With LDA, we obtain for TaNbCr$_2$C$_2$ (P3m1, No. 156) (remark: doubtful: it includes the strain energy of another functional's geometry) an E$_f$ of -0.27 eV atom⁻¹.

Calculations on CoGaGe (Pnma, No. 62) with GGA-PBEsol yield an E$_f$ of -0.24 eV atom⁻¹.

With SevenNet-l3i5 (machine-learned potential), we obtain for TiPtCuAu (I$\bar{4}$m2, No. 119) an E$_f$ of -0.48 eV atom⁻¹.

With GGA-PBEsol, we obtain for Co2InS2 (I4/mmm) an E$_f$ of -0.36 eV atom⁻¹.

Calculations on Zr$_2$Mn$_2$Co$_2$SnPb (P$\bar{4}$m2, No. 115) (1/1 superlattice) with r²SCAN+rVV10 (remark: not the ground state; doubtful: the cells may be in different spin or electronic states, so their differences needn't come from the stated change) yield an E$_f$ of -0.12 eV atom⁻¹.

Calculations on Hf2Ru (P4/mmm) with rSCAN (remark: doubtful: it includes the strain energy of another functional's geometry) yield an E$_f$ of -0.55 eV atom⁻¹.

Calculations on wolframite-type MgMoO4 (P2/c) with r²SCAN yield an E$_f$ of -2.54 eV atom⁻¹. When MgMoO4 (monoclinic, C2/m) is measured, the formation enthalpy is -1400.4 kJ/mol (298 K).

With r²SCAN, we obtain for GeSeS (Pmmn, No. 59) (4/4 superlattice) (remark: doubtful: it includes the strain energy of another functional's geometry) an E$_f$ of -0.31 eV atom⁻¹.

With r²SCAN, we obtain for LaZnGa$_2$Ge (I4mm, No. 107) an E$_f$ of -0.51 eV atom⁻¹.

With GGA-PBEsol, we obtain for CuAgCd$_{10}$ (P4/mmm, No. 123) (2/2 superlattice) an E$_f$ of 0.02 eV atom⁻¹.

With LDA, we obtain for zeta′-Au$_5$Sn (remark: doubtful: it includes the strain energy of another functional's geometry) an E$_f$ of -0.04 eV atom⁻¹. Measurements on Au5Sn (R32) find a formation enthalpy of -34.8 kJ/mol (ζ′, hcp).

Calculations on VPd$_2$ (Immm, No. 71) with rMS-RPBEl yield an E$_f$ of -0.34 eV atom⁻¹.

Calculations on NiPtSi (P4/nmm, No. 129) with r²SCAN yield an E$_f$ of -0.66 eV atom⁻¹.

With r²SCAN, we obtain for K$_2$Rh$_2$SeS$_3$ (Cm, No. 8) an E$_f$ of -0.93 eV atom⁻¹.

With r²SCAN, we obtain for ZrCuGa (P6$_3$/mmc, No. 194) an E$_f$ of -0.49 eV atom⁻¹.

With MACE-MPA-0 (machine-learned potential), we obtain for NbCu2Al (P4/mmm) an E$_f$ of -0.13 eV atom⁻¹.

Calculations on SnS$_2$ (I$\bar{4}$2d, No. 122) with MACE-MPA-0 (machine-learned potential) yield an E$_f$ of -0.32 eV atom⁻¹. Measurements on SnS2 (P-3m1) find a formation enthalpy of -167 kJ/mol (298 K).

With GGA-PBEsol, we obtain for Y3PAs2 (I4/mmm) an E$_f$ of -1.62 eV atom⁻¹.

Calculations on Cs3Rb3TeSe5 (P31m) (1 + 1 superlattice) with LDA yield an E$_f$ of -0.93 eV atom⁻¹.

Calculations on La$_2$Ni$_2$SnSiN$_2$ (P4mm, No. 99) (1/1 superlattice) with SevenNet-0 (machine-learned potential) yield an E$_f$ of -0.81 eV atom⁻¹.

Calculations on ordered Cr$_5$Sn$_{0.5}$Ge$_{0.5}$ (Cmmm, No. 65) (1/1 superlattice) with GGA-PBEsol yield an E$_f$ of 0.07 eV atom⁻¹.

Calculations on MoSi (Pnma, No. 62) with HSE yield an E$_f$ of -0.25 eV atom⁻¹.

Calculations on TaNi (Pmma, No. 51) with GGA-PBEsol yield an E$_f$ of -0.18 eV atom⁻¹.

Calculations on Ir$_2$Pb$_3$ (P$\bar{3}$m1, No. 164) with RPA@r²SCAN yield an E$_f$ of 0.28 eV atom⁻¹.